Calculated properties

A substitutional Se impurity at the Te site (6-fold site) in K2Te3 (potassium tritelluride) (space group Pnma) (1 in 24) was studied in HSE, where its energy of substitution equals 0.07 eV.